First-principles data

Formula	Symmetry	Method	Formation energy [eV per atom]
LiNiFeO3	Imm2	r²SCAN+U	-1.7
La$_2$CrO$_2$I$_4$	P2$_1$/m	r²SCAN+U	-2.3
TlAuSe	Pmma	DFT-PBEsol	-0.1
BiUO$_4$	R$\bar{3}$m	r²SCAN+U	-2.6